DFT results

PBEsol on r2SCAN geometries predicts that one impact of a neutral 25 eV Ar atom on rearranged form of amorphous SiO2 with F (incident along the normal, aimed at a point 0.1 Å from the highest atom, which is F, on a line that passes 0.10 Å from F 0.8 Å above the top and 1.02 Å from Si 0.4 Å below the top, slab at 0 K) (remark: not checked against measurements; a longer run might end differently; the slab is thin for this impact; one trajectory, not a mean; a learned potential made the glass) has a lasting change in total energy on going from the undisturbed target and free incident particle to the relaxed target plus any departed particles at rest of 4.28 eV. RPBE on r2SCAN geometries predicts that one impact of a neutral 25 eV Ar atom on initially bare monoclinic HfO2(-111), after adding 10.7 HF per nm² (incident along the normal, on a line that passes 1.26 Å from H 0.3 Å below the top and 1.79 Å from F 0.2 Å below the top, slab at 0 K) (remark: not checked against measurements; a longer run might end differently; one trajectory, not a mean) has a lasting change in total energy on going from the undisturbed target and free incident particle to the relaxed target plus any departed particles at rest of 2.10 eV. r2SCAN+rVV10 on r2SCAN geometries predicts that one impact of a neutral 35 eV Ar atom on reconstructed amorphous Al2O3 with F (incident along the surface normal, impact point 0.1 Å from the centre of the widest gap among the topmost atoms, path 0.39 Å from Al at 1.4 Å below the top and 1.55 Å from O at 0.9 Å below the top, substrate at 0 K) (remark: not checked against measurements; one trajectory, not a mean; a learned potential made the glass) has a lasting change in total energy on going from the undisturbed target and free incident particle to the relaxed target plus any departed particles at rest of 4.73 eV. r2SCAN meta-GGA predicts that one impact of a neutral 5 eV Cl atom on F-passivated 2×1 Si(100) surface with each dimer atom capped by a single F (vertical incidence, aimed 0.1 Å from the highest Si, line passing 0.59 Å from an F at z = +1.5 Å and 0.10 Å from an Si at z = 0 (z up from the top), slab 0 K) (remark: not checked against measurements; one trajectory, not a mean) has an energy of the relaxed slab containing the Cl, plus the ejecta at rest, minus that of the untouched slab and the free projectile of -2.06 eV. r2SCAN+rVV10 on r2SCAN geometries gives one impact of a neutral 35 eV Ar atom on rearranged form of amorphous Si3N4 with F and NH (incident along the normal, on a line that passes 1.77 Å from H 0.7 Å above the top and 1.30 Å from N at the top, slab at 0 K) (remark: not checked against measurements; a longer run might end differently; one trajectory, not a mean; a learned potential made the glass) a lasting change in total energy on going from the undisturbed target and free incident particle to the relaxed target plus any departed particles at rest of 0.67 eV. r2SCAN+rVV10 on r2SCAN geometries gives one impact of a neutral 50 eV Ar atom on GaN(0001) surface with Cl at three-quarter coverage with respect to the top Ga layer (incident along the normal, on a line that passes 1.65 Å from Cl 1.8 Å above the top and 1.91 Å from Cl 1.8 Å above the top, slab at 0 K) (remark: not checked against measurements; a longer run might end differently; one trajectory, not a mean) a lasting change in total energy on going from the undisturbed target and free incident particle to the relaxed target plus any departed particles at rest of 10.01 eV.